With transition-state theory on rev-vdW-DF2//r2SCAN+rVV10, we obtain for the reaction Mo(CO)5* + H2 → Mo(CO)4(H2)* + CO on amorphous HfO2 (OH density 6.7 nm⁻²) bearing the surface product of Mo(CO)6 → Mo(CO)5* + CO (surface cell area 1.19 nm², p = 10 Pa) (remark: not checked against measurements; one patch of a glass that a learned potential made; the ligand could probably leave far faster unaided) a Arrhenius activation energy of the reaction from the adsorbed state (250 °C) of 1.26 eV, a log10 of the rate constant of the reaction from the adsorbed state in s⁻¹ (250 °C) of 3.3, a log10 of the reverse rate constant in s⁻¹ (250 °C) of 11.9 and a log10 of the reaction probability per collision (250 °C) of -10.1.

Calculations on the reaction [C4H9S]* + TiBr4 → Br* + [C4H9S]TiBr3 at a full inhibitor layer of butanethiol (bound by BuSH → C4H9S* + ½ H2; 5.6 per nm²) on clean TiN(100) surface (surface cell area 1.78 nm²) with r2SCAN+rVV10 (remark: not checked against measurements; a higher saddle may lie on the way; from a constrained structure, not a true saddle; the reference layer relaxed to a lower form; the top may be a constrained point on the way into the layer) yield a transition-state energy (relative to the separated reactants) of 2.31 eV.